Computed values

CrSnSbO6 [P4_2nm], for T = 600 K
functional: r2SCAN+U
Λ_median of heat-carrying phonons: 52 nm
median group velocity of heat-carrying phonons: 3.9 km/s
κ-weighted median phonon relaxation time: 11 ps

Ge3AsP2 [C2/m], for T = 600 K
functional: r2SCAN+rVV10
Λ_median of heat-carrying phonons: 50 nm
median group velocity of heat-carrying phonons: 2.3 km/s
κ-weighted median phonon relaxation time: 19 ps

Cr2VO5 [I41/amd], at 600 K
functional: r2SCAN+U
Λ_median of heat-carrying phonons: 12 nm
median group velocity of heat-carrying phonons: 3.9 km/s
κ-weighted median phonon relaxation time: 3.2 ps

LuYO2(O2) [Cm], for T = 300 K
functional: r2SCAN meta-GGA
Λ_median of heat-carrying phonons: 56 nm
median group velocity of heat-carrying phonons: 3.1 km/s
κ-weighted median phonon relaxation time: 17 ps

Sr2CdAs2 [Cmc2_1], for T = 600 K
functional: r2SCAN+rVV10
Λ_median of heat-carrying phonons: 16 nm
median group velocity of heat-carrying phonons: 2.0 km/s
κ-weighted median phonon relaxation time: 6.3 ps

Nd3MnGaS7 [P6_3], for T = 600 K
functional: r2SCAN meta-GGA
Λ_median of heat-carrying phonons: 23 nm
median group velocity of heat-carrying phonons: 2.4 km/s
κ-weighted median phonon relaxation time: 7.2 ps

Ti2GaC MAX phase [P63/mmc], at 600 K
functional: r2SCAN meta-GGA
Λ_median of heat-carrying phonons: 19 nm
median group velocity of heat-carrying phonons: 4.0 km/s
κ-weighted median phonon relaxation time: 4.4 ps

copper germanium selenide (Cu2GeSe3) [Cc], for T = 300 K
functional: r2SCAN meta-GGA
Λ_median of heat-carrying phonons: 160 nm
median group velocity of heat-carrying phonons: 2.2 km/s
κ-weighted median phonon relaxation time: 52 ps

Ba4Hf3O10 [I4/mmm], for T = 600 K
functional: r2SCAN meta-GGA
Λ_median of heat-carrying phonons: 5.9 nm
median group velocity of heat-carrying phonons: 2.8 km/s
κ-weighted median phonon relaxation time: 2.6 ps

LuY15O24 [C2], for T = 600 K
functional: r2SCAN meta-GGA
Λ_median of heat-carrying phonons: 59 nm
median group velocity of heat-carrying phonons: 3.3 km/s
κ-weighted median phonon relaxation time: 13 ps

Y3RuO7 [Amm2], for T = 300 K
functional: r2SCAN meta-GGA
Λ_median of heat-carrying phonons: 13 nm
median group velocity of heat-carrying phonons: 3.3 km/s
κ-weighted median phonon relaxation time: 3.6 ps

FeAl2Se3S [P1], for T = 300 K
functional: r2SCAN meta-GGA
Λ_median of heat-carrying phonons: 110 nm
median group velocity of heat-carrying phonons: 2.5 km/s
κ-weighted median phonon relaxation time: 38 ps